According to r²SCAN+rVV10, H2O adsorbed on a full inhibitor layer of methanesulfonic acid (bound by MeSO3H → CH3SO3* + ½ H2; 5.4 per nm²) on clean copper (111) surface (1.48 nm² cell) (remark: includes a rearrangement of the surface) has a change in surface dipole moment per simulation cell upon adsorption (positive when its positive end faces outward) of 0.12 e Å, a work-function shift on adsorption of -0.15 eV, a shift in the adsorption energy due to zero-point vibrations of 0.13 eV and an entropy change upon adsorption within the harmonic approximation, T = 250 °C, p = 1 bar of -160 J/(mol K).
According to r²SCAN+rVV10, GeH4 adsorbed on unpassivated, adsorbate-free p(2x2) Ge(100) with asymmetric surface dimers (1.28 nm² cell) has a change in surface dipole moment per simulation cell upon adsorption (positive when its positive end faces outward) of 0.23 e Å, a shift in the adsorption energy due to zero-point vibrations of 0.02 eV and an entropy change upon adsorption within the harmonic approximation, T = 250 °C, p = 1 bar of -121 J/(mol K).
At the r²SCAN+rVV10 level, C6H6 adsorbed on a-Al$_{2}$O$_{3}$ (7.2 OH/nm²) (1.11 nm² cell) (remark: includes a surface proton's move; one patch of a glass that a learned potential made; the slab has a lower form) shows a change in surface dipole moment per simulation cell upon adsorption (positive when its positive end faces outward) of 0.01 e Å, a shift in the adsorption energy due to zero-point vibrations of 0.04 eV and an entropy change upon adsorption within the harmonic approximation, T = 250 °C, p = 1 bar of -133 J/(mol K).
According to r²SCAN+rVV10, Mo(CO)6 adsorbed on α-cristobalite SiO2(101) with 4.9 Cl per nm² (1.63 nm² cell) has a change in surface dipole moment per simulation cell upon adsorption (positive when its positive end faces outward) of -0.02 e Å, a shift in the adsorption energy due to zero-point vibrations of 0.02 eV and an entropy change upon adsorption within the harmonic approximation, T = 250 °C, p = 1 bar of -170 J/(mol K).
At the r²SCAN+rVV10 level, H2 adsorbed on a full inhibitor layer of aniline (bound by aniline → C6H6N* + ½ H2; 4.5 per nm²) on bare (100) face of TiN (1.78 nm² cell) shows a change in surface dipole moment per simulation cell upon adsorption (positive when its positive end faces outward) of 0.01 e Å, a work-function shift on adsorption of -0.01 eV, a shift in the adsorption energy due to zero-point vibrations of 0.13 eV and an entropy change upon adsorption within the harmonic approximation, T = 250 °C, p = 1 bar of -107 J/(mol K).
According to r²SCAN+rVV10, trimethoxy(propyl)silane adsorbed on OH-terminated a-MoO$_{3}$ (4.1 OH/nm²) as a model for molybdenum native oxide (1.46 nm² cell) (remark: one patch of a glass that a learned potential made) has a change in surface dipole moment per simulation cell upon adsorption (positive when its positive end faces outward) of 0.37 e Å, a shift in the adsorption energy due to zero-point vibrations of 0.04 eV and an entropy change upon adsorption within the harmonic approximation, T = 250 °C, p = 1 bar of -223 J/(mol K).
At the r²SCAN+rVV10 level, MoF6 adsorbed on β-Si$_{3}$N$_{4}$(0001) surface terminated with 6.0 OH nm⁻² and 6.0 NH nm⁻² (1.50 nm² cell) (remark: includes a surface proton's move; the slab has a lower form) shows a change in surface dipole moment per simulation cell upon adsorption (positive when its positive end faces outward) of 0.08 e Å, a shift in the adsorption energy due to zero-point vibrations of 0.06 eV and an entropy change upon adsorption within the harmonic approximation, T = 250 °C, p = 1 bar of -172 J/(mol K).
At the r²SCAN+rVV10 level, BCl3 adsorbed on Cl-passivated Si(100)-2×1 with each dimer atom bonded to one Cl (1.18 nm² cell) shows a change in surface dipole moment per simulation cell upon adsorption (positive when its positive end faces outward) of -0.03 e Å, a shift in the adsorption energy due to zero-point vibrations of 0.01 eV and an entropy change upon adsorption within the harmonic approximation, T = 250 °C, p = 1 bar of -138 J/(mol K).
According to r²SCAN+rVV10, HfCl4 adsorbed on bare W(110) (1.13 nm² cell) has a change in surface dipole moment per simulation cell upon adsorption (positive when its positive end faces outward) of -0.13 e Å, a work-function shift on adsorption of 0.20 eV, a shift in the adsorption energy due to zero-point vibrations of 0.02 eV and an entropy change upon adsorption within the harmonic approximation, T = 250 °C, p = 1 bar of -182 J/(mol K).
According to r²SCAN+rVV10, (1-ethyl-1,4-cyclohexadiene)(ethylbenzene)ruthenium adsorbed on clean ruthenium (0001) surface (1.01 nm² cell) (remark: crowded by its periodic images; the adsorbed molecule has a nearly broken bond) has a change in surface dipole moment per simulation cell upon adsorption (positive when its positive end faces outward) of 0.95 e Å, a work-function shift on adsorption of -1.74 eV, a shift in the adsorption energy due to zero-point vibrations of -0.23 eV and an entropy change upon adsorption within the harmonic approximation, T = 250 °C, p = 1 bar of -204 J/(mol K).
According to r²SCAN+rVV10, bis(2,4-dimethylpentadienyl)ruthenium adsorbed on monoclinic ZrO$_{2}$($\bar{1}$11), hydroxylated (4.5 bridging OH per nm²) (1.33 nm² cell) has a change in surface dipole moment per simulation cell upon adsorption (positive when its positive end faces outward) of 0.23 e Å, a shift in the adsorption energy due to zero-point vibrations of 0.02 eV and an entropy change upon adsorption within the harmonic approximation, T = 250 °C, p = 1 bar of -186 J/(mol K).
At the r²SCAN+rVV10 level, Mo(C6H6)2 adsorbed on Cu2O(100) with 5.6 bridging OH per nm² (a model of copper's native oxide) (1.43 nm² cell) shows a change in surface dipole moment per simulation cell upon adsorption (positive when its positive end faces outward) of 0.44 e Å, a shift in the adsorption energy due to zero-point vibrations of 0.02 eV and an entropy change upon adsorption within the harmonic approximation, T = 250 °C, p = 1 bar of -165 J/(mol K).